Calculated properties

HSE predicts that a vanadium-for-Ti substitution in anatase TiO$_2$ (in its lowest form at each charge) (remark: the supercell may bias an open shell's anisotropy; not checked against measurements) has a change in formation energy at a hydrostatic volume change of -1.5% (charge -1, Fermi level at the valence band top) of 25 meV, a change in formation energy at -2% biaxial strain in the (001) plane (charge -1, Fermi level at the valence band top) of 204 meV and a change in formation energy at -1% strain under uniaxial stress along [100] in the most favourable orientation (charge -1, Fermi level at the valence band top) of 23 meV.
r²SCAN+rVV10 gives the reaction Hf* + 4 F* + 2 H(Me2amd)(g) → Hf vacancy + HfF2(Me2amd)2(g) + 2 HF(g) (Me2amd = N,N'-dimethylacetamidinate) at a top Hf atom (originally bonded to 6 F) on HfF4(100) (1.52 nm² cell) (remark: this method missed its lab check on which materials etch) an overall reaction energy per atom removed of 4.29 eV.
LAK on r²SCAN geometries predicts that a Zn atom (bonded to 3 O and 1 H; to 4 O without the defect; 1.81 Å from the defect) at an O vacancy holding one H (charge -1; as H on metal; the missing O was bonded to 1 In, 1 Ga and 2 Zn; nearest metals In at 1.9 Å, Ga at 1.9 Å, Zn at 2.4 Å, Zn at 2.4 Å and Zn at 3.4 Å) in a-In–Ga–Zn–O with cation ratio In:Ga:Zn = 2:1:3 (remark: such values missed their lab check; a learned potential made the glass; it may ionize in a larger cell; metals trap two of the electrons, and in HSE06 such forms are almost never as stable as charge +1) has a quadrupole coupling C_Q of ⁶⁷Zn of 37.6 MHz.
r²SCAN on HSE06 geometries gives a nearest-neighbor P$_{\mathrm{N}}$–F$_{\mathrm{i}}$ pair in wurtzite GaN (charge 0, spin 1/2, about Cs symmetry, nucleus: Ga with 3 N at 1.94 Å and 1 P at 2.25 Å, 2.25 Å from the atom with the most spin, mean of 2 alike) (remark: this charge is never the stable one) a quadrupole coupling eQVzz/h of ⁶⁹Ga of 8.33 MHz and a net spin on the atom (in its Voronoi cell) of 0.005 electrons.
r²SCAN+rVV10 gives one Re atom on free-standing pristine monolayer 1T-HfSe2 (at the transition state for passing through) a distance from the sheet's mid-plane of 0.49 Å, a Bader charge of Re of -0.09 e, a Hirshfeld moment of Re of 0.52 μB, a net spin moment of 1 μB, a shortest Re-Se distance of 2.48 Å and a shortest Re-Hf distance of 2.52 Å.
LDA gives perovskite (SrTiO$_3$)_8 containing 4 substitutional Ba at Sr positions (one quasi-random cell, (001) film at +3% biaxial strain, space group Ama2, pseudocubic axes a ≤ b) (remark: not checked against measurements; for one orientation of the dopants; the cell is polar, so this may be a frozen ferroelectric's response; omits the quantum motion that keeps real SrTiO3 non-polar; includes local shifts around the defects) an ionic polarization from formal charges of 30.2 μC/cm².
RPBE//r²SCAN+rVV10 predicts that the reaction 1/2 H2(g) → H(surface) on H adsorbed on clean InP(110), coverage 5.4 nm⁻² (1.47 nm² cell) (remark: r2SCAN+rVV10 missed its lab check on metals) has a mean reaction energy (from zero up to this coverage) of -0.09 eV and a mean reaction energy (from 4.1 per nm² up to this coverage) of -0.18 eV.
GGA-PBEsol gives an uncharged 180° domain wall in an NbOI2-type monolayer of NbOCl2 (at +2% strain along the metal-oxygen chain axis with the other axis held, started within a pair of chains, two walls per 4 cells) (remark: not checked against measurements; the wall may be at a saddle, and functionals differ widely) a wall energy (negative if stripes are preferred) of 1.48 meV/Å, a wall width (from the steepest gradient between rows) of 3.0 Å and a peak polar displacement between the walls as a share of the uniform layer's of 1.
LAK on r²SCAN geometries gives an In atom (neighbours O at 2.08, 2.10, 2.12, 2.13 and 2.22 Å; nearest metal Zn at 2.97 Å; 4.73 Å from the defect) at an O vacancy (charge +1; the missing O was bonded to 3 In; nearest metals In at 2.1 Å, In at 2.1 Å, In at 2.5 Å, Zn at 2.9 Å and In at 3.3 Å) in a-In–Ga–Zn–O with cation ratio In:Ga:Zn = 4:2:3 (remark: a learned potential made the glass; it may ionize in a larger cell; this form is never the stable one in HSE06) a net s spin on the atom (in its PAW sphere) of 0.004 electrons, a net p spin on the atom (in its PAW sphere) of 0.003 electrons and a net d spin on the atom (in its PAW sphere) of 0.000 electrons.
harmonic transition-state theory on optB88-vdW//rev-vdW-DF2 gives the decomposition of adsorbed Si$_3$H$_8$ to adsorbed SiH$_3$SiH$_2$SiH$_2$ and adsorbed H on the silicon-terminated (10$\bar{1}$1) face of hexagonal MoSi$_2$ (remark: the same calculation in rev-vdW-DF2 missed its lab check on barriers; a bond is so stretched that an adsorbate may be little more than its pieces; the saddle has no imaginary mode on a rigid slab; the saddle is mainly another motion than the bond's breaking) a log10 of the backward rate constant in s⁻¹ (300 °C, per site at unit coverages) of 2.4.
PBE0-D3(BJ) predicts that the gas-phase reaction GeCl4(NH2Me) → GeCl4 + MeNH2 has a Ge-N distance to the leaving ligand in the reactant of 2.199 Å, a total Wiberg-Mayer bond order to the leaving ligand of 0.38, a relaxed force constant of the bond that breaks of 54 N/m, a Bader charge on the leaving ligand in the reactant of 0.16 e and an electronic dissociation energy to unrelaxed fragments of 118 kJ/mol.
harmonic transition-state theory on rev-vdW-DF2 gives C$_2$H$_5$* → C$_2$H$_4$* + H* on Si-terminated TiSi(210) (b < c < a) (remark: this method missed its lab check on barriers) a log10 of the forward rate constant in s⁻¹ (200 °C) of 7.7, a log10 of the forward rate constant in s⁻¹ (300 °C) of 8.7, a log10 of the forward rate constant in s⁻¹ (400 °C) of 9.4 and a log10 of the backward rate constant in s⁻¹ (300 °C, per site at unit coverages) of 10.4.
scalar-relativistic ωB97M-V gives an isolated pair of neutral Mg and Pd atoms (lowest electronic state found, head-on collision, by centre-of-mass energy) (remark: not checked against measurements) a distance of closest approach (at 1 eV) of 1.816 Å, a distance of closest approach (at 3 eV) of 1.687 Å, a distance of closest approach (at 10 eV) of 1.476 Å, a distance of closest approach (at 30 eV) of 1.248 Å, a distance of closest approach (at 100 eV) of 0.987 Å and a distance of closest approach (at 300 eV) of 0.740 Å.
ωB97M-V/SMD//B3LYP-D4 with 12 explicit outer waters and a learned potential's vibrations predicts that the aqueous conversion of [Ca(HO2)(H2O)6]⁺ (dodecahedral, singlet, ligand bound by 1 O and 1 OH, protonated at coordinated O) to [Ca(HO2)(H2O)7]⁺ (dodecahedral, singlet, ligand bound by 1 OH, protonated at coordinated O) (balanced by liquid water; ligand, in any protonation state: peroxide) (remark: not checked against measurements; unsure by about 10 kJ/mol) has a standard Gibbs energy change at 25 °C of 12.0 kJ/mol.
RPBE on rescaled rev-vdW-DF2 geometries gives O substituted for one Ta atom 0.9 Å beneath the N-terminated (10$\bar{1}$1) surface of ε-TaN (O relaxes off the site) (remark: the same calculation in rev-vdW-DF2 missed its lab check on pure metals; a host atom moved far off its site; metastable, as the impurity lies over 1 eV lower away from the site) a substitution energy (O taken from gaseous H2O minus H2, Ta returned to solid Ta) of 2.25 eV.
HISS predicts that substitutional F at the O site in a-InGaZnO with In:Ga:Zn = 4:1:1 (at an O site originally bonded to Ga at 1.98 Å, In at 2.11 Å, In at 2.23 Å, In at 2.43 Å, Fermi level at the conduction band minimum, against ½F2 and ½O2) (remark: a learned potential made the glass; not checked against measurements; one site in one model) has a formation energy (charge +1) of -0.98 eV.
HSE predicts that the point defect Pb$_{\mathrm{Si}}$ in quartz (SiO$_2$) (P3$_2$21) (in its lowest form at each charge) (remark: not checked against measurements) has a relaxation volume (charge 0) of 14.7 Å³, a slope of the formation energy with tensile biaxial strain in the (001) plane (charge 0) of -56 meV/%, a slope of the formation energy with tensile strain under uniaxial stress along [100] (charge 0, minimum over orientations) of -43 meV/% and a slope of the formation energy with tensile strain under uniaxial stress along [100] (charge 0, maximum over orientations) of 7 meV/%.
r²SCAN+rVV10 gives SiH2(NEt2)2 adsorbed on Si(111), with one CH3 on each top Si atom (coverage 0.65 per nm², intact) a deformation energy of the surface of 0.00 eV, a deformation energy of the adsorbate of 0.06 eV, an interaction energy of the deformed adsorbate and surface of -0.60 eV and a nonlocal dispersion term of the adsorption energy of -0.45 eV.
HSE06 ΔSCF on r²SCAN geometries predicts that an In atom (neighbours O at 2.05, 2.13, 2.13, 2.17 and 2.19 Å; nearest metal Zn at 2.91 Å) in a-In–Ga–Zn–O with cation ratio In:Ga:Zn = 1:3:6 (defect-free, quenched sample 1) (remark: not checked against measurements; a learned potential made the glass) has a core-level In 3d binding-energy shift (relative to its element's mean in the defect-free film) of -0.08 eV.
ωB97M-V/C-PCM//B3LYP-D4 predicts that the aqueous cleavage of the Si-O bond of Si(OH)3-OSn(OH)3 (a cluster model of a silicate of Sn) by OH⁻ (3 further explicit waters, etchant at 1 mol/L, associative path) (remark: this method missed its lab check; includes the metal's uptake of water; the metal may hold too few waters; forms with a further bridge, which can be much lower, were left out) has a Gibbs energy of the reactant complex relative to the separated reactants (25 °C) of -100.8 kJ/mol, a Gibbs energy of the first transition state relative to the separated reactants (Si-O forms and 2 H transfers, 25 °C) of 1.1 kJ/mol, a Gibbs energy of the intermediate relative to the separated reactants (adduct, 25 °C) of -52.6 kJ/mol, a Gibbs energy of the second transition state relative to the separated reactants (Si-O breaks, 25 °C) of -48.7 kJ/mol and a Gibbs energy of the product complex relative to the separated reactants (25 °C) of -93.8 kJ/mol.
PBEsol + Boltzmann transport with a constant relaxation time gives Ti$_2$TlC MAX phase (r2SCAN structure) (remark: the same calculation in r2SCAN missed its lab check on Hall coefficients for a constant mean free path; so anisotropic that a polycrystal's value can lie far from the mean) an ordinary weak-field Hall coefficient at 295 K (negative if electron-like) (field along a) of 1.23 ×10⁻¹⁰ m³/C, an ordinary weak-field Hall coefficient at 295 K (negative if electron-like) (field along c) of 2.32 ×10⁻¹⁰ m³/C and an ordinary weak-field Hall coefficient at 295 K (negative if electron-like) (averaged over directions) of 1.59 ×10⁻¹⁰ m³/C.
r²SCAN predicts that a Si dangling bond with three Si back-bonds in the near-interface region of Si(001) covered by Si$_2$N$_2$O (1.0 Å into the Si from interface 2, total charge 0, reaction: Si-H + H2O → Si-OH + H2) (remark: one path at one site in one model; the bonds that change differ from those named; not checked against measurements) has an energy of the initial state relative to the neutral passivated site alone and H2O in the gas of 0.33 eV, an energy of the transition state relative to the neutral passivated site alone and H2O in the gas of 1.60 eV and an energy of the final state relative to the neutral passivated site alone and H2O in the gas of 0.37 eV.
r²SCAN+rVV10//rev-vdW-DF2 predicts that CH$_2$NC on Si-terminated NiSi$_2$(111) (remark: the same calculation in rev-vdW-DF2 missed its lab check) has a formation energy (against CH4(g), NH3(g) and H2(g)) of 3.99 eV.
r²SCAN-D4/SMD//B3LYP-D4 gives the aqueous cleavage of the Ga-N bond of [Ga(OH)3-NH2]⁻ (a cluster model of GaN in an alkali) by water (3 further explicit waters, in pure water, hydrolysis) (remark: this method missed its lab check; the change with temperature is unreliable; the metal has fewer neighbors than in many solids, so may react far more easily than its film; the metal may hold too few waters; ωB97M-V's barriers on metals are below measured ones) a log10 of the Eyring rate per bond in s⁻¹ (80 °C, in pure water) of 11.6 and a log10 of the Eyring rate per bond in s⁻¹ (160 °C, in pure water) of 12.1.
HSE06 on r²SCAN geometries predicts that an O atom (bonded to 3 In; 3.82 Å from the defect) at an O vacancy holding one H (charge +1; as H on metal; the missing O was bonded to 3 In; nearest metals In at 1.9 Å, In at 2.3 Å, In at 2.4 Å, In at 3.4 Å and In at 4.0 Å) in amorphous In$_2$O$_3$ (a-In$_2$O$_3$) (remark: such values missed their lab check; a learned potential made the glass) has a quadrupole coupling C_Q of ¹⁷O of 4.07 MHz.
transition-state theory on ωB97M-V//r²SCAN+rVV10 predicts that the reaction O-[C3H9Si]* + MoO2Cl2 → O-MoOCl2(O[C3H9Si])* at a full inhibitor layer of hexamethyldisilazane (bound by SiMe3(NHSiMe3) + H* → SiC3H9* + SiC3H11N; 2.7 per nm²) on amorphous Al$_2$O$_3$ surface with an OH density of 7.2 nm⁻² (1.11 nm² cell, gas at 10 Pa) (remark: not checked against measurements; one patch of a glass that a learned potential made; the slab has a lower form; with estimated vibrations) has a log10 of the rate constant of the reaction from the adsorbed state in s⁻¹ (400 °C) of 1.7.
r²SCAN gives an In atom (bonded to 5 O; 3.93 Å from the defect) at an O vacancy (charge +2; the missing O was bonded to 2 In, 1 Ga and 1 Zn; nearest metals In at 2.1 Å, In at 2.3 Å, Ga at 2.4 Å, Zn at 2.9 Å and Ga at 3.3 Å) in amorphous In-Ga-Zn oxide (In:Ga:Zn = 3:1:2) (remark: such values missed their lab check, which had only other elements; a learned potential made the glass; includes a lasting rearrangement of the glass) a quadrupole coupling C_Q of ¹¹⁵In of -214 MHz and a field-gradient asymmetry η of 0.19.
LAK on r²SCAN geometries gives an In atom (bonded to 7 O; to 6 O without the defect; 2.92 Å from the defect) at interstitial H (charge -1; as a hydroxyl; nearest metals Zn at 2.3 Å, In at 2.5 Å, In at 2.6 Å, In at 2.7 Å and In at 2.9 Å) in a-InGaZnO$_4$ (cooling rate 270 K/ps) (remark: such values missed their lab check, which had only other elements; a learned potential made the glass; metals trap two of the electrons, and in HSE06 such forms are almost never as stable as charge +1) a quadrupole coupling C_Q of ¹¹⁵In of -207 MHz.
r²SCAN+rVV10 predicts that tetragonal P42/nmc ZrO$_2$ with Gd substituting 6.25% of the cation sites and charge-compensating vacancies on 1.56% of the O sites (clamped to the polar phase's (111) plane at +1% biaxial strain, in its own lowest orientation, one quasi-random Zr30Gd2O63 cell) has a mean Born effective charge of Gd of 4.06 e, a mean Born effective charge of Zr of 5.39 e and a mean Born effective charge of O of -2.70 e.
r²SCAN predicts that the point defect Ce$_{\mathrm{La}}$ in hexagonal La$_2$O$_3$ (P$\bar{3}$m1) has a distance from the Ce atom to its nearest neighbour, O (charge +1) of 2.29 Å, a displacement of the Ce atom from the lattice site (charge +1) of 0.01 Å, a distance from the Ce atom to its nearest neighbour, O (charge 0) of 2.34 Å and a displacement of the Ce atom from the lattice site (charge 0) of 0.02 Å.
rev-vdW-DF2 predicts that the reaction Ru(C6H6)(chd)(g) + 1/2 Si2H6(g) → RuSi(s) + 2 C6H6(g) + 5/2 H2(g) (chd: 1,3-cyclohexadiene) (remark: this method missed its lab check, putting depositions too far uphill) has an electronic reaction energy of -2.49 eV, a reaction free energy with each gas at 1 bar (200 °C) of -4.51 eV, a reaction free energy with each gas at 1 bar (300 °C) of -4.88 eV and a reaction free energy with each gas at 1 bar (400 °C) of -5.24 eV.
GGA-PBEsol predicts that Ru_4 on clean β-Mo$_2$N(001) (lowest form found, unreacted with the surface) (remark: the same calculation in r2SCAN+rVV10 missed its lab check; rests on an intact structure that is metastable against reacting with the surface) has a binding energy per atom against isolated adatoms (positive if bound) of 0.34 eV, an energy to detach one atom as an isolated adatom of 0.64 eV, an energy per atom relative to the bulk metal of 1.36 eV, a binding energy per atom against free atoms (positive if bound) of 6.40 eV and an energy to split into adsorbed clusters of 2 and 2 atoms of 1.33 eV.